First-principles data

## Mg3Al in I4/mmm
r²SCAN results
width of hyperbolic range: 0.00 eV
mean interband ε2 from 800 to 2500 nm: 54

## BaTi8S16 in P-3m1
r2SCAN+rVV10 results
width of hyperbolic range: 0.20 eV
mean interband ε2 from 800 to 2500 nm: 4.2

## FeB-type YbCu
r²SCAN results
width of hyperbolic range: 0.00 eV
mean interband ε2 from 800 to 2500 nm: 49

## Y2Pd2Zn3 in C2/m
r²SCAN results
width of hyperbolic range: 0.00 eV
mean interband ε2 from 800 to 2500 nm: 43

## La2YCu9 in R-3m
r²SCAN results
width of hyperbolic range: 0.00 eV
mean interband ε2 from 800 to 2500 nm: 58

## SrCa2Pd9 in R-3m
r²SCAN results
width of hyperbolic range: 0.00 eV
mean interband ε2 from 800 to 2500 nm: 39

## La3RuCu in C2/m
r²SCAN results
width of hyperbolic range: 0.00 eV
mean interband ε2 from 800 to 2500 nm: 44

## Sr2Ag3In4Sn in P-4m2
r²SCAN results
width of hyperbolic range: 0.00 eV
mean interband ε2 from 800 to 2500 nm: 32

## TmZn2 in Imma
r²SCAN results
width of hyperbolic range: 0.00 eV
mean interband ε2 from 800 to 2500 nm: 41

## Ca2ScPt7As3 in I-4m2
r²SCAN results
width of hyperbolic range: 0.00 eV
mean interband ε2 from 800 to 2500 nm: 33

## Pd2AsTe in P-6m2
r²SCAN results
width of hyperbolic range: 0.00 eV
mean interband ε2 from 800 to 2500 nm: 53

## InSb2Se in R3m
r2SCAN+rVV10 results
width of hyperbolic range: 0.00 eV
mean interband ε2 from 800 to 2500 nm: 10